Compound & Symmetry & Case & Theory & Computed energy gap [eV] \\
\hline
ordered W₀.₂₅Mo₀.₇₅S₁.₂₅Se₀.₇₅ & Pm, #6 & +4.5% shear strain between [010] and [001] & mBJ & 0.92 \\
KNbNCl & P-6m2 & - & PBEsol & 0.00 \\